Q: What does HSE06 give for LaCrO3 in #167?
A: The calculated min. direct gap is 4.500 eV and the largest single-site spin moment (m_max) is 2.801 Bohr magnetons.
As measured, LaCrO3 (Pnma) has an ordered moment of 2.45 μB (for Cr, 4.2 K). As measured, LaCrO3 (orthorhombic, Pnma) has an optical gap of 3.4 eV (optical measurement).

Task: estimate the PBEsol result for CaPt2AlGa in #129 (lattice fixed to that of CaPt2AlSi).
Answer: density of states within about 0.2 eV of the Fermi energy 0.460 states/eV per atom, shear modulus (VRH average) 31.70 GPa, E_Hill 88.31 GPa, C11 157.5 GPa, C12 107.7 GPa and C13 137.7 GPa

Task: estimate the r2SCAN result for Ba5As3 in #193 ((0001)-plane biaxial strain: +4.5%, cell clamped out of plane).
Answer: density of states within about 0.4 eV of the Fermi energy 0.392 states/eV per atom and average in-plane stress (tensile positive) 3.412 GPa

Task: estimate the PBEsol result for TaAsTe in #71.
Answer: calculated Eg 0.0 eV

Task: estimate the PBEsol result for MgCdZn4Te6 in #156.
Answer: shear modulus (VRH average) 18.36 GPa, E_Hill 48.55 GPa, C11 71.15 GPa, C12 34.56 GPa and C13 27.71 GPa

Task: estimate the r²SCAN+rVV10 result for CuP2CrSe6 in #5.
Answer: total magnetic moment per atom 0.3 μB/atom

Q: What does r²SCAN+D3(BJ) give for C4H5N3Se5 in P-1 (remark: without LO-TO splitting)?
A: The highest-frequency Γ mode without LO–TO splitting is 3481 1/cm.

Q: What does SevenNet-0 (machine-learned potential) give for V6MnRu in #123?
A: The E_f is -0.2 eV per atom.